Computed values

Task: estimate the DFT-r2SCAN result for a dilute S solute in HfTi3N4 in Cmmm.
Answer: ΔH_sol(S on N site) -0.31 eV, E_sol(S_N) at the solubility limit 2.15 eV and change in supercell volume on replacing one nitrogen atom with sulfur 11.1 Å^3

Q: What does DFT-r2SCAN give for a dilute S impurity in Ti5TaN6 in #12?
A: The ΔH_sol(S on N site) is 0.75 eV, the E_sol(S_N) at the solubility limit is 2.64 eV and the change in supercell volume on replacing one nitrogen atom with sulfur is 11.3 Å^3.